First-principles data

amorphous In-Ga-Zn oxide (In:Ga:Zn = 1:1:4), O atom (bonded to 1 In, 1 Ga and 1 Zn; 3.76 Å from the defect) at an O vacancy holding one H (charge +1; as H on metal; the missing O was bonded to 1 Ga and 2 Zn; nearest metals Ga at 1.7 Å, Zn at 1.9 Å, Zn at 2.9 Å, Ga at 3.4 Å and Zn at 3.4 Å)
functional: LAK on r2SCAN geometries
remark: such values missed their lab check; a learned potential made the glass
quadrupole coupling C_Q of ¹⁷O: 4.73 MHz

amorphous InGaZnO4, O atom (bonded to 1 Ga and 3 Zn; 3.30 Å from the defect) at an O vacancy (charge 0; the missing O was bonded to 1 Ga and 2 Zn; nearest metals Ga at 1.5 Å, Zn at 1.5 Å, Zn at 2.2 Å, Ga at 3.2 Å and Ga at 3.6 Å)
functional: LAK on r2SCAN geometries
remark: such values missed their lab check; a learned potential made the glass
quadrupole coupling C_Q of ¹⁷O: -3.01 MHz

indium gallium oxide (amorphous, 3 In per 1 Ga), O atom (of a hydroxyl; neighbours Ga at 1.90 Å (which has 3 O), In at 2.09 Å (6 O); H at 0.972 Å; 0.97 Å from the defect) at interstitial H (charge -1; as a hydroxyl; nearest metals Ga at 2.5 Å, In at 2.6 Å, In at 2.9 Å, Ga at 3.0 Å and In at 3.1 Å)
functional: HSE06 on r2SCAN geometries
remark: such values missed their lab check; a learned potential made the glass; metals trap two of the electrons, and in HSE06 such forms are almost never as stable as charge +1; the sign means little, as η is near 1
quadrupole coupling C_Q of ¹⁷O: 7.03 MHz
field-gradient asymmetry η: 0.85

In₂O₃ (amorphous), O atom (bonded to 3 In; 3.28 Å from the defect) at interstitial H (charge -1; as a hydroxyl; nearest metals In at 2.5 Å, In at 2.5 Å, In at 2.6 Å, In at 2.8 Å and In at 2.8 Å)
functional: HSE06 on r2SCAN geometries
remark: such values missed their lab check; a learned potential made the glass; it may ionize in a larger cell; metals trap two of the electrons, and in HSE06 such forms are almost never as stable as charge +1; includes a lasting rearrangement of the glass
quadrupole coupling C_Q of ¹⁷O: 4.08 MHz

a-InGaZnO (In:Ga:Zn = 5:1:6), O atom (bonded to 2 In and 1 Zn at 1.93 to 2.25 Å), non-defective cell, melt-quench realization 4
functional: r2SCAN with semicore states
remark: such values missed their lab check; a learned potential made the glass; the sign means little, as η is near 1
quadrupole coupling C_Q of ¹⁷O: 4.06 MHz

a-InGaZnO (In:Ga:Zn = 1:2:1), O atom (bonded to 1 In, 1 Ga and 1 Zn; 3.84 Å from the defect) at interstitial H (charge -1; as a hydroxyl; nearest metals Ga at 2.5 Å, Ga at 2.6 Å, Ga at 2.9 Å, Ga at 3.0 Å and Zn at 3.2 Å)
functional: LAK on r2SCAN geometries
remark: such values missed their lab check; a learned potential made the glass; metals trap two of the electrons, and in HSE06 such forms are almost never as stable as charge +1
quadrupole coupling C_Q of ¹⁷O: 4.36 MHz

indium gallium oxide (amorphous, 1 In per 1 Ga), O atom (bonded to 1 In and 2 Ga; 3.40 Å from the defect) at an O vacancy (charge +2; the missing O was bonded to 2 In and 1 Ga; nearest metals In at 2.2 Å, In at 2.4 Å, Ga at 2.8 Å, Ga at 3.1 Å and Ga at 3.4 Å)
functional: r²SCAN
remark: such values missed their lab check; a learned potential made the glass; includes a lasting rearrangement of the glass
quadrupole coupling C_Q of ¹⁷O: 3.86 MHz
field-gradient asymmetry η: 0.43

amorphous In-Ga-Zn oxide (In:Ga:Zn = 2:1:1), O atom (bonded to 2 Ga and 2 Zn; 2.90 Å from the defect) at an O vacancy (charge 0; the missing O was bonded to 1 Ga and 2 Zn; nearest metals Ga at 1.6 Å, Zn at 1.6 Å, Zn at 2.8 Å, Zn at 3.0 Å and Zn at 3.3 Å)
functional: LAK on r2SCAN geometries
remark: such values missed their lab check; a learned potential made the glass
quadrupole coupling C_Q of ¹⁷O: -2.24 MHz

a-InGaZnO (In:Ga:Zn = 3:2:1), O atom (bonded to 1 In, 1 Ga and 1 Zn; to 2 In, 1 Ga and 1 Zn without the defect; 2.85 Å from the defect) at an O vacancy (charge 0; the missing O was bonded to 3 In and 1 Ga; nearest metals In at 1.4 Å, Ga at 2.1 Å, In at 2.3 Å, In at 2.6 Å and Zn at 3.3 Å)
functional: LAK on r2SCAN geometries
remark: such values missed their lab check; a learned potential made the glass; it may ionize in a larger cell; the sign means little, as η is near 1
quadrupole coupling C_Q of ¹⁷O: 3.97 MHz

a-InGaZnO (In:Ga:Zn = 4:2:3), O atom (bonded to 3 In; 3.18 Å from the defect) at an O vacancy holding one H (charge -1; as H on metal; the missing O was bonded to 3 In; nearest metals In at 1.4 Å, In at 2.1 Å, In at 2.3 Å, Zn at 2.9 Å and Zn at 3.3 Å)
functional: r²SCAN
remark: such values missed their lab check; a learned potential made the glass; it may ionize in a larger cell; metals trap two of the electrons, and in HSE06 such forms are almost never as stable as charge +1; the sign means little, as η is near 1
quadrupole coupling C_Q of ¹⁷O: -3.68 MHz
field-gradient asymmetry η: 0.90

a-InGaZnO (In:Ga:Zn = 3:1:2), O atom (bonded to 2 In and 1 Zn; to 2 In and 2 Zn without the defect; 3.11 Å from the defect) at an O vacancy (charge +2; the missing O was bonded to 3 In and 1 Zn; nearest metals Zn at 1.9 Å, In at 2.3 Å, In at 2.4 Å, In at 2.6 Å and In at 3.4 Å)
functional: LAK on r2SCAN geometries
remark: such values missed their lab check; a learned potential made the glass; includes a lasting rearrangement of the glass
quadrupole coupling C_Q of ¹⁷O: 4.78 MHz

a-InGaZnO (In:Ga:Zn = 1:3:2), O atom (bonded to 2 In and 2 Ga; 2.36 Å from the defect) at an O vacancy holding two H (charge +2; as one H on metal and a hydroxyl; the missing O was bonded to 1 In, 1 Ga and 2 Zn; nearest metals Ga at 1.7 Å, Zn at 2.1 Å, Zn at 2.3 Å, In at 2.8 Å and Ga at 3.5 Å)
functional: r²SCAN
remark: such values missed their lab check; a learned potential made the glass
quadrupole coupling C_Q of ¹⁷O: 1.19 MHz
field-gradient asymmetry η: 0.89